According to HSE06 on r2SCAN geometries, an In atom (bonded to 5 O; to 6 O without the defect; 2.45 Å from the defect) at an O vacancy (charge +2; the missing O was bonded to 4 In; nearest metals In at 2.0 Å, In at 2.3 Å, In at 2.4 Å, In at 2.4 Å and Ga at 3.3 Å) in amorphous In-Ga-Zn oxide (In:Ga:Zn = 3:1:2) (remark: such values missed their lab check, which had only other elements; a learned potential made the glass; includes a lasting rearrangement of the glass) has an indium-115 quadrupolar coupling C_Q of 187 MHz.
At the r2SCAN meta-GGA level, an In atom (with a share of the trapped electrons; neighbours O at 2.17, 2.24, 2.25 and 2.55 Å; nearest metal In at 2.86 Å; 0.99 Å from the defect) at an O vacancy (charge 0; the missing O was bonded to 2 In and 1 Ga; nearest metals In at 1.0 Å, In at 2.2 Å, Ga at 2.9 Å, Ga at 3.4 Å and Zn at 3.7 Å) in amorphous InGaZnO4 quenched at 270 K/ps (remark: such values missed their lab check, which had only other elements; a learned potential made the glass; the structure isn't a minimum in HSE06) shows an indium-115 quadrupolar coupling C_Q of -226 MHz and a η (EFG) of 0.40.
According to r2SCAN meta-GGA, an In atom (bonded to 6 O at 2.12 to 2.33 Å) in a-InGaZnO (In:Ga:Zn = 1:1:4) (undefected host, quenched structure no. 2) (remark: such values missed their lab check, which had only other elements; a learned potential made the glass) has an indium-115 quadrupolar coupling C_Q of -148 MHz and a η (EFG) of 0.53.
At the LAK on r2SCAN geometries level, an In atom (neighbours O at 2.04, 2.11, 2.21 and 2.36 Å; H at 1.82 Å; nearest metal Zn at 3.10 Å; 1.82 Å from the defect) at interstitial H (charge -1; as H on metal; nearest metals In at 1.8 Å, In at 2.1 Å, In at 2.7 Å, Zn at 3.1 Å and Zn at 3.4 Å) in amorphous In-Zn oxide (In:Zn = 2:1) (remark: such values missed their lab check, which had only other elements; a learned potential made the glass; usually not the lowest form at this charge) shows an indium-115 quadrupolar coupling C_Q of -375 MHz and a η (EFG) of 0.31.
At the LAK on r2SCAN geometries level, an In atom (bonded to 6 O; 2.56 Å from the defect) at interstitial H (charge -1; as a hydroxyl; nearest metals In at 2.6 Å, Zn at 2.6 Å, In at 2.7 Å, In at 2.8 Å and Zn at 2.9 Å) in amorphous In-Ga-Zn oxide (In:Ga:Zn = 10:1:1) (remark: such values missed their lab check, which had only other elements; a learned potential made the glass; it may ionize in a larger cell; metals trap two of the electrons, and in HSE06 such forms are almost never as stable as charge +1) shows an indium-115 quadrupolar coupling C_Q of 137 MHz.
According to LAK on r2SCAN geometries, an In atom (bonded to 6 O; 2.85 Å from the defect) at interstitial H (charge -1; as a hydroxyl; nearest metals Ga at 2.3 Å, In at 2.5 Å, In at 2.7 Å, In at 2.7 Å and In at 2.9 Å) in non-crystalline In-Ga oxide of metal composition In:Ga = 1:1 (remark: such values missed their lab check, which had only other elements; a learned potential made the glass; metals trap two of the electrons, and in HSE06 such forms are almost never as stable as charge +1; the sign means little, as η is near 1) has an indium-115 quadrupolar coupling C_Q of -171 MHz.
According to HSE06 on r2SCAN geometries, an In atom (bonded to 5 O; 3.64 Å from the defect) at interstitial H (charge -1; as H on metal; nearest metals In at 1.8 Å, In at 1.9 Å, In at 3.2 Å, In at 3.3 Å and In at 3.4 Å) in amorphous In2O3 (remark: such values missed their lab check, which had only other elements; a learned potential made the glass; usually not the lowest form at this charge; includes a lasting rearrangement of the glass) has an indium-115 quadrupolar coupling C_Q of -99 MHz.
At the r2SCAN meta-GGA level, an In atom (bonded to 5 O; to 6 O without the defect; 2.64 Å from the defect) at an O vacancy holding two H (charge +2; as one H on metal and a hydroxyl; the missing O was bonded to 2 In and 2 Zn; nearest metals Zn at 1.9 Å, In at 2.2 Å, In at 2.2 Å, Zn at 2.6 Å and Zn at 3.5 Å) in a-InGaZnO (In:Ga:Zn = 2:1:1) (remark: such values missed their lab check, which had only other elements; a learned potential made the glass) shows an indium-115 quadrupolar coupling C_Q of 288 MHz and a η (EFG) of 0.02.
According to LAK on r2SCAN geometries, an In atom (bonded to 4 O and 1 H; to 5 O without the defect; 2.02 Å from the defect) at interstitial H (charge -1; as H on metal; nearest metals In at 1.8 Å, In at 2.0 Å, Ga at 2.8 Å, Zn at 3.3 Å and Zn at 3.4 Å) in a-InGaZnO (In:Ga:Zn = 4:2:3) (remark: such values missed their lab check, which had only other elements; a learned potential made the glass; usually not the lowest form at this charge; includes a lasting rearrangement of the glass) has an indium-115 quadrupolar coupling C_Q of -116 MHz.
At the HSE06 on r2SCAN geometries level, an In atom (with a share of the trapped electrons; neighbours O at 2.17, 2.19, 2.22 and 2.29 Å; nearest metal In at 2.97 Å; 3.59 Å from the defect) at interstitial H (charge -1; as a hydroxyl; nearest metals In at 2.4 Å, In at 2.6 Å, In at 2.7 Å, In at 2.8 Å and Ga at 3.1 Å) in amorphous In-Ga oxide (In:Ga = 2:1) (remark: such values missed their lab check, which had only other elements; a learned potential made the glass; metals trap two of the electrons, and in HSE06 such forms are almost never as stable as charge +1; the sign means little, as η is near 1) shows an indium-115 quadrupolar coupling C_Q of 109 MHz and a η (EFG) of 0.91.
According to r2SCAN with semicore states, an In atom (bonded to 6 O at 2.16 to 2.35 Å) in a-InGaZnO (In:Ga:Zn = 3:1:1) (undefected host, quenched structure no. 2) (remark: such values missed their lab check, which had only other elements; a learned potential made the glass; the sign means little, as η is near 1) has an indium-115 quadrupolar coupling C_Q of 201 MHz.
According to r2SCAN meta-GGA, an In atom (bonded to 6 O; to 5 O without the defect; 2.72 Å from the defect) at interstitial H (charge -1; as a hydroxyl; nearest metals Zn at 2.4 Å, Zn at 2.4 Å, In at 2.7 Å, In at 2.7 Å and Ga at 2.7 Å) in a-InGaZnO (In:Ga:Zn = 5:1:3) (remark: such values missed their lab check, which had only other elements; a learned potential made the glass; it may ionize in a larger cell; metals trap two of the electrons, and in HSE06 such forms are almost never as stable as charge +1; the sign means little, as η is near 1) has an indium-115 quadrupolar coupling C_Q of 195 MHz and a η (EFG) of 0.97.
According to HSE06 on r2SCAN geometries, an In atom (bonded to 6 O and 1 H; to 6 O without the defect; 1.94 Å from the defect) at interstitial H (charge -1; as H on metal; nearest metals Ga at 1.7 Å, In at 1.9 Å, In at 3.0 Å, Ga at 3.0 Å and In at 3.2 Å) in a-InGaZnO (In:Ga:Zn = 2:1:2) (remark: such values missed their lab check, which had only other elements; a learned potential made the glass; usually not the lowest form at this charge) has an indium-115 quadrupolar coupling C_Q of 146 MHz.
At the r2SCAN meta-GGA level, an In atom (bonded to 5 O at 2.07 to 2.25 Å) in non-crystalline In-Zn oxide of metal composition In:Zn = 1:1 (undefected host, quenched structure no. 4) (remark: such values missed their lab check, which had only other elements; a learned potential made the glass) shows an indium-115 quadrupolar coupling C_Q of 180 MHz and a η (EFG) of 0.50.
According to LAK on r2SCAN geometries, an In atom (with a share of the trapped electrons; neighbours O at 2.12, 2.16, 2.17, 2.20 and 2.47 Å; nearest metal Ga at 2.77 Å; 3.69 Å from the defect) at an O vacancy holding one H (charge -1; as H on metal; the missing O was bonded to 3 In and 1 Ga; nearest metals In at 2.1 Å, Ga at 2.2 Å, In at 2.5 Å, In at 2.7 Å and In at 3.7 Å) in non-crystalline In-Ga oxide of metal composition In:Ga = 3:1 (remark: such values missed their lab check, which had only other elements; a learned potential made the glass; it may ionize in a larger cell; metals trap two of the electrons, and in HSE06 such forms are almost never as stable as charge +1) has an indium-115 quadrupolar coupling C_Q of 182 MHz and a η (EFG) of 0.62.